Calculated properties

WVSi<sub>2</sub>C<sub>4</sub> (space group #156) (lattice parameters set to HfWSi<sub>2</sub>C<sub>4</sub> values) was studied in DFT-PBEsol (remark: without LO-TO splitting), where its highest optical phonon frequency at Γ equals 697 cm^-1.
Ta<sub>4</sub>NbTi (space group #216) was studied in DFT-PBEsol, where its DOS within ~0.2 eV of E<sub>F</sub> equals 1.597 states/eV per atom, its G<sub>Hill</sub> equals 45.68 GPa, its E<sub>Hill</sub> equals 126.3 GPa, its elastic stiffness c11 equals 234.7 GPa, its elastic stiffness c12 equals 150.6 GPa and its elastic stiffness c44 equals 48.24 GPa.
Within DFT-PBEsol, BiSeO (space group #139) is found to have a bulk modulus B<sub>0</sub> of 77 GPa.
Within DFT (LDA), Cd6S3Se2Te (space group P3m1) (remark: doubtful: it includes the strain energy of another functional's geometry) is found to have a ΔE<sub>f</sub> of -0.54 eV atom⁻¹.
LiCa2AgBr6 (space group R3) (+4.5% uniaxial strain along [1-100]) was studied in DFT-PBEsol, where its lowest zone-center optical phonon frequency (negative if imaginary) equals 40.36 cm^-1.
GaAg<sub>2</sub>BO<sub>4</sub> (space group #82) (biaxially strained by +1.5% in the (001) plane) was studied in MACE-MPA-0+D3(BJ) (machine-learned potential) (remark: without LO-TO splitting), where its highest optical phonon frequency at Γ equals 832 cm^-1.
Within r2SCAN+rVV10, AlCo<sub>2</sub>La<sub>2</sub>Si (space group #99) is found to have a calculated E<sub>g</sub> of 0.00 eV.
ZnRh<sub>2</sub>Mo (space group #123) was studied in DFT-HSE06, where its Θ<sub>D</sub> (elastic) equals 453.2 K.
TlPF<sub>6</sub> (space group #148) was studied in PET-MAD-S 1.6 (machine-learned potential), where its ΔE<sub>f</sub> equals -2.73 eV atom⁻¹.
Within r2SCAN+D3(BJ), K2In2SiGe3O12 (space group P1) (remark: doubtful) is found to have a harmonic mean of the directional hole effective masses of 4.462 m_e.
MgZnSe2 (space group R-3m) was studied in DFT-PBEsol, where its calculated E<sub>g</sub> equals 0.30 eV.
TaVGe<sub>4</sub> (space group #12) (at 20 GPa) was studied in PBEsol+DMFT, where its maximum PM-phase persistent d-shell moment equals 0.127 μ_B, its maximum short-time (τ = 0) d-shell moment equals 1.849 μ_B and its mass enhancement m*/m equals 1.112.
Within DFT-PBEsol, RuTa<sub>5</sub> (space group #65) (+1.5% strain applied along the [100] axis) is found to have a lowest zone-center optical phonon frequency (negative if imaginary) of 104.7 cm^-1.
LaPt3Zn2 (space group P6/mmm) was studied in vdW-DF-cx, where its DOS within ~0.2 eV of E<sub>F</sub> equals 0.367 states/eV per atom.
Within HISS, Cu<sub>4</sub>NiTa (space group #216) is found to have a DOS within ~0.2 eV of E<sub>F</sub> of 0.413 states/eV per atom.
Within SG4, α-Ta<sub>2</sub>C (space group #164) is found to have a basal-plane ρλ of 24.66 10⁻¹⁶ Ω m² and a bulk resistivity × MFP, c direction of 19.96 10⁻¹⁶ Ω m².
Within vdW-DF2, ZnMg<sub>2</sub>O<sub>3</sub> (space group #129) (+1.5% strain applied along the [100] axis) is found to have a strain energy per atom of 1.519 meV/atom and a uniaxial normal stress (compression negative) of 3.347 GPa.
orthorhombic NiLi<sub>2</sub>O<sub>2</sub> was studied in DFT-r2SCAN, where its lowest zone-center optical phonon frequency (negative if imaginary) equals 281.8 cm^-1, its lattice thermal conductivity (κ<sub>xx</sub> + κ<sub>yy</sub> + κ<sub>zz</sub>)/3 at 300 K equals 33.16 W m⁻¹ K⁻¹ and its mean phonon thermal conductivity κ<sub>ph</sub> at 300 K, excluding phonon-isotope scattering equals 34.55 W m⁻¹ K⁻¹.
LaRhPoO6 (space group P312) was studied in DFT-PBEsol, where its ΔE<sub>f</sub> equals -1.63 eV atom⁻¹.
Within DFT-PBEsol, Sn2HfSiO8 (space group Imm2) is found to have a bulk modulus B<sub>0</sub> of 214 GPa.
Within DFT-HSE06, Pt<sub>2</sub>PdFe (space group #123) is found to have a total magnetic moment per atom of 1.27 μB per atom.
In3PSb2 (space group Imm2) was studied in DFT (LDA), where its calculated E<sub>g</sub> equals 0.00 eV.
GaAgS<sub>2</sub> (space group #156) was studied in DFT-r2SCAN, where its lattice parameter a equals 3.569 angstrom, its unit-cell parameter c equals 6.846 angstrom, its crystallographic density D<sub>x</sub> equals 5.315 g/cm^3, its mean distance to the closest neighbouring atom equals 2.444 angstrom and its min. NN distance for Ag equals 2.426 angstrom. When GaAgS2 (I-42d) is measured, the density is 4.702 g/cm³ (298 K).
AlB2-type YB<sub>2</sub> (space group #191) was studied in PBEsol+SOC, where its DOS within ~0.4 eV of E<sub>F</sub> equals 0.347 states/eV per atom.
Within DFT-r2SCAN, PbC<sub>2</sub>N<sub>2</sub>S<sub>2</sub> (space group #15) is found to have a ΔE<sub>f</sub> of 0.01 eV atom⁻¹. In the lab, it shows a formation enthalpy of 115.06 kJ/mol.
GeSi<sub>6</sub>C (space group #160) (+1.6% strain applied along the [1-100] axis) was studied in PET-OMat-S (machine-learned potential) (remark: without LO-TO splitting), where its highest optical phonon frequency at Γ equals 729 cm^-1.
CuLaSi (space group #119) was studied in vdW-DF2, where its DOS within ~0.2 eV of E<sub>F</sub> equals 0.740 states/eV per atom.
Within DFT-PBEsol, LuBi2O4Cl (space group P4/mmm) (remark: without LO-TO splitting) is found to have a highest optical phonon frequency at Γ of 543 cm^-1.
ordered Pt<sub>5</sub>In<sub>0.5</sub>Ga<sub>0.5</sub> (space group #12) was studied in DFT-PBEsol, where its calculated E<sub>g</sub> equals 0.00 eV.
InTe (space group #166) ((0001)-plane biaxial strain: -2.4%, cell clamped out of plane) was studied in r2SCAN+D3(BJ), where its mean distance to the closest neighbouring atom equals 2.793 angstrom, its shortest Te–neighbor distance in the first coordination shell equals 2.823 angstrom and its first-shell Te bond distance (max.) equals 2.823 angstrom.
hexagonal Ni<sub>3</sub>N ((10-10)-plane biaxial strain: +2.4%, cell clamped out of plane) was studied in BLYP, where its calculated E<sub>g</sub> equals 0.00 eV.
ZrTiCoPd (space group P4mm) was studied in DFT-HSE06, where its DOS within ~0.4 eV of E<sub>F</sub> equals 0.585 states/eV per atom.